First-principles data

Formula & Symmetry & Case & Method & Remark & Result \\
\hline
beryllium telluride (BeTe) & No. 216 & temperature: 600, bands: hse06, carriers: electrons, doping: 19 & perturbation theory (r2SCAN) & - & ion-clamped dielectric constant passed to AMSET 6.9 \\
AgSe2 & No. 58 & - & isotropic Eliashberg theory in r2SCAN & - & superconducting transition temperature from isotropic Eliashberg theory 1.1 K \\
AgGaS4Zn2 & No. 121 & - & HSEsol & - & magnetization M 0.00 Bohr magnetons per atom \\
double perovskite Ba2GdO6Ru & - & - & r2SCAN & - & bulk modulus B0 144 GPa \\
AsI5Sr4 & No. 12 & - & a calculation of effective masses (r2SCAN on HSE06's structure, without spin-orbit coupling) & or more & maximum eigenvalue of the hole effective-mass tensor 50 m₀ \\
GeK2O5Ti & No. 129 & temperature: 300 & Boltzmann equation in PET-MAD, on a structure that the potential relaxed and DFT didn't & - & directionally averaged lattice contribution to the thermal conductivity at room temperature (MLFF + BTE) 2.79 W/m-K; phonon thermal conductivity in the direction of highest conductivity at room temperature from Boltzmann transport calculations with an ML potential 3.11 W/m-K; lowest directional lattice thermal conductivity at room temperature from the Boltzmann transport equation with a machine-learning interatomic potential 2.15 W/m-K; κph anisotropy ratio (max/min, 300 K, MLFF + BTE) 1.45; κL,avg (300 K, isotopically pure, BTE, MLIP) 2.81 W/m-K; average fractional linewidth Γ/ω at room temperature from the phonon BTE with an ML potential 3.58 % \\
Hf3MoZn2 & No. 65 & - & r2SCAN & - & magnetization M 0.00 Bohr magnetons per atom \\
AgCu2S4Sb & No. 121 & - & HSE06 & - & theoretical lowest direct bandgap 0.53 eV \\
O4PdV & No. 109 & - & r2SCAN & - & E_f -1.58 eV/atom \\
CdInSbTe & No. 31 & - & r2SCAN & - & crystal density 5.61 g/cc; decomposition energy ΔEd (compound minus competing phases) 16 meV atom⁻¹; atomization energy per atom 2.46 eV/atom \\
As2CaNiO7 & No. 2 & - & r2SCAN+U & - & V/N 12.0 Å3/atom \\
CuK4O6Te & No. 2 & - & r2SCAN+U & - & crystal density 4.08 g/cc; decomposition energy ΔEd (compound minus competing phases) 15 meV atom⁻¹ \\
S4SbSc5(011) slab & No. 71 & - & r2SCAN & - & work function 2.28 eV \\
mu-phase Fe6Ta7 & - & - & r2SCAN & - & bulk modulus B0 202 GPa \\
CaO6SbSr2 & No. 14 & - & r2SCAN & - & transport spin polarisation Pt (negative for minority spin) -100 %; lowest Drude plasma frequency in any crystal direction 0.48 eV; largest principal plasma frequency 0.73 eV; ρλ figure of merit 104.8 10⁻¹⁶ Ω m²; ρ0λ along the optimal transport axis 79.7 10⁻¹⁶ Ω m²; ρλ along the worst axis 156.8 10⁻¹⁶ Ω m² \\
layered perovskite Ca3O7Ti2(100) slab & - & - & r2SCAN & - & surface energy 0.92 J m-2 \\
CuGaSe3Zn & No. 8 & - & ensemble Monte Carlo (on r2SCAN's valleys corrected by HSE06) & - & drop in electron drift velocity from its peak to its value at twice the peak field 24 %; peak drift velocity vp of electrons 1.76 10⁷ cm/s; field required for 90% of maximum electron velocity 11 kV/cm; electron mobility parallel to the electric field (Monte Carlo) 1900 cm² V⁻¹ s⁻¹; electric field at peak electron drift velocity 15 kV/cm; average energy per electron in an electric field of 100 kV/cm 0.918 eV \\
Nb3O24Sc11 & No. 1 & - & HSE06 & - & theoretical band gap 4.92 eV \\
Bi4MgO9 & No. 13 & - & HSE06 & - & theoretical band gap 2.38 eV \\
Na2TeO3 & P21/c & - & r2SCAN & - & lattice thermal conductivity along the most conductive direction at room temperature (BTE, r2SCAN) 1.96 W/m-K \\
GeInSe3 & No. 162 & - & r2SCAN, on the structure from HSE06, of the electrons alone, at long wavelengths & - & n (r²SCAN) 2.621; optical birefringence from the r2SCAN functional 0.898 \\
CdCsDyTe3(010) slab & No. 63 & - & r2SCAN+rVV10 & 4f levels left out & valence band maximum below the vacuum level 2.87 eV \\
B4CrGd & No. 55 & - & r2SCAN & - & E_f -0.65 eV/atom \\
Mg5N8Ta3(01-12) slab & No. 166 & - & r2SCAN & - & surface energy 1.28 J m-2 \\